[HSE06] calcium copper indium phosphide Ca4Cu3In2P5 in No. 187: mean atomic volume = 20.9 Å³/atom
[r²SCAN+U] Li2MoF5 in C2/m: mean atomic volume = 11.8 Å³/atom